Simulation summary

compound; space group; case; method; remark; result
elementary step CH* -> C* + H* on the Rh(211) surface; -; -; harmonic transition-state theory on RPBE//rev-vdW-DF2; -; "log10 of the forward rate constant in s⁻¹ (200 °C) 6.2; log10 of the forward rate constant in s⁻¹ (300 °C) 7.5; log10 of the forward rate constant in s⁻¹ (400 °C) 8.3; log10 of the backward rate constant in s⁻¹ (300 °C, per site at unit coverages) 5.5"
reaction Ru(cymene)* → Ru(cyclo[C(CH(CH2)(CH3))CHCHC(CH3)CHCH])* + H* on Ru(10-15); -; cymene: p-cymene; RPBE//rev-vdW-DF2; this method puts whole depositions too far uphill; reaction energy (each species adsorbed separately) -0.36 eV
a-In–Ga–Zn–O with cation ratio In:Ga:Zn = 2:2:1; -; "Ga atom (neighbours O at 1.82, 1.84, 1.85 and 1.86 Å; nearest metal Zn at 2.75 Å), quenched, defect-free, sample ID 6"; r2SCAN ΔSCF; "not checked against measurements; a learned potential made the glass"; core-level Ga 2p binding-energy shift (relative to its element's mean in the defect-free film) 0.27 eV
OSG (SiCOH) with a Si-CH2-Si to Si-O-Si ratio of 1:3 (Si32C16O48H32 cell); -; reaction Si-C + H2O → Si-OH + H-C of one molecule with one Si-C bond, scission of a representative 1.86 Å bond, with 2 O and 2 C around the attacked silicon and 2 H and 2 Si around the leaving carbon, whose other bonds lie 108°, 110° and 118° from it; r2SCAN on r2SCAN+rVV10 geometries; "not checked against measurements; the glass is a bond-switching model"; energy of the molecule beside the bond before it reacts (relative to the free gas and the empty glass) -0.39 eV
α-Al2O3(0001) (hydroxylated, bridging OH: 15.3 nm⁻²); -; "band of the bend of OH bonded to two Al (the 2nd highest in wavenumber of 3 such; one mode per cell) at the reacting site before the step O-H* + MoF6 → O-MoF5* + HF, simulation cell of 1.4 nm²"; GGA-PBEsol; "not checked against measurements; less sure, as it couples to atoms that were held; rough, from few k-points"; infrared intensity (per cell, summed over both in-plane directions) 22 km/mol
intermediate in the aqueous oxidation of the Si-Ge bond of Si(SiH3)2(OH)-GeH3 (a cluster model of SiGe) by peracetic acid; -; "3 further explicit waters, etchant at 1 mol/L, multistep oxidation; at this point: adduct"; ωB97M-V/SMD//B3LYP-D4; -; "Si-Ge Wiberg bond order (bond to the leaving group) 0.75; intrinsic atomic orbital charge on the central Si 0.72 e; intrinsic atomic orbital charge on the leaving Ge 0.02 e"
ligand dissociation on Al/Ni-terminated NiAl(110) (*Ni(cyclo[CCHCHCHCH])(NO) → *Ni(NO) + *cyclo[CCHCHCHCH]); -; -; rev-vdW-DF2; "the barrier may be too low, as DFT didn't follow the whole path; DFT didn't follow the whole path"; "Ni-C distance in the transition state (breaking bond) 3.35 Å; magnitude of the transition state's imaginary frequency (rigid slab) 71 cm-1; net Bader charge on the adsorbate in the transition state -2.67 e; zero-point correction to the forward barrier -0.07 eV"
a-In–Ga–Zn–O with cation ratio In:Ga:Zn = 2:1:3; -; "Zn atom (bonded to 4 O; 3.46 Å from the defect) at an O vacancy (charge +2; the missing O was bonded to 2 In and 1 Zn; nearest metals Zn at 2.1 Å, In at 2.2 Å, In at 2.3 Å, In at 3.3 Å and Zn at 3.5 Å)"; r²SCAN; "not checked against measurements; a learned potential made the glass; without the cell's charged background, about 0.2 eV higher per unit of positive charge; with the core hole its sign may differ"; "initial-state Zn 1s binding-energy shift (relative to its element's mean in the defect-free film) 0.23 eV; initial-state Zn 1s binding-energy shift (relative to the same atom without the defect) 0.10 eV"
wurtzite GaN with Gd on 41.7% of the cation sites; -; stress-free, one quasi-random Ga28Gd20N48 cell; r2SCAN+rVV10; -; "mean Bader charge of Ga 1.60 e; mean Bader charge of Gd 1.87 e; mean Bader charge of N -1.71 e"
gas-phase reaction Sc(N(CH3)2)3 → Sc(CH3NCH2)(N(CH3)2) + HN(CH3)2; -; -; rev-vdW-DF2//PBE0-D3(BJ); not checked against measurements; reaction enthalpy at 298 K 233.6 kJ/mol
zinc sulphide; F-43m, No. 216; 90-degree Shockley partial, Burgers vector b = 1/6⟨112⟩, ξ = ⟨110⟩, glide on (111), lowest-energy core configuration among those tried, dipole supercell, d_core–core = 18 Å; r²SCAN; not checked against measurements; "shortest Zn-S bond (at the Zn core) 2.23 Å; longest Zn-S bond (at the Zn core) 2.51 Å"
gas-phase dissociative ionization e⁻ + LaCl2(NHMe) → LaCl2 + NHMe⁺ (rearranged) + 2 e⁻; -; -; ωB97M-V//ωB97X-D3(BJ); not checked against measurements; thermochemical threshold energy at 0 K 9.94 eV
SiH3N(CH3)2(ads) → N(CH3)2(ads) + SiH3(ads) on PtSi(011) with Si termination, axes b < a < c; -; -; harmonic transition-state theory on optB88-vdW//rev-vdW-DF2; the same calculation in rev-vdW-DF2 missed its lab check on barriers; "log10 of the forward rate constant in s⁻¹ (200 °C) 7.5; log10 of the forward rate constant in s⁻¹ (300 °C) 8.4; log10 of the forward rate constant in s⁻¹ (400 °C) 9.0; log10 of the backward rate constant in s⁻¹ (300 °C, per site at unit coverages) 0.2; log10 of the reaction probability per collision from the gas (300 °C) 0.0"
the reaction Al(CH3)2Cl* + CuI* → Al(CH3)2ClI* + Cu* on Al-terminated θ-CuAl2(001); -; -; harmonic transition-state theory on optB88-vdW//rev-vdW-DF2; "the same calculation in rev-vdW-DF2 missed its lab check on barriers; only an estimate, as no saddle converged"; "log10 of the forward rate constant in s⁻¹ (200 °C, per site at unit coverages) 4.1; log10 of the forward rate constant in s⁻¹ (300 °C, per site at unit coverages) 5.4; log10 of the forward rate constant in s⁻¹ (400 °C, per site at unit coverages) 6.2"
B2 CaPd; -; crystal structure from r2SCAN; LAK + Boltzmann transport with a constant mean free path; the same calculation in r2SCAN missed its lab check; "apparent carrier density from the size of the mean Hall coefficient at 295 K 5.48 ×10²² cm⁻³; Hall mobility at 295 K per nm of mean free path 0.696 cm²/(V s)"
underdense amorphous InGaZnO4 of density 5.53 g/cm³; -; "O atom (bonded to 2 In and 1 Zn; 3.08 Å from the defect) at an O vacancy holding one H (charge -1; as H on metal; the missing O was bonded to 2 In and 1 Ga; nearest metals In at 1.4 Å, In at 2.1 Å, Ga at 2.7 Å, Ga at 3.2 Å and Zn at 3.2 Å)"; r²SCAN; "not checked against measurements; a learned potential made the glass; it may ionize in a larger cell; metals trap two of the electrons, and in HSE06 such forms are almost never as stable as charge +1; without the cell's charged background, about 0.2 eV higher per unit of positive charge; with the core hole its sign may differ"; "initial-state O 1s binding-energy shift (relative to its element's mean in the defect-free film) -0.37 eV; initial-state O 1s binding-energy shift (relative to the same atom without the defect) -0.37 eV"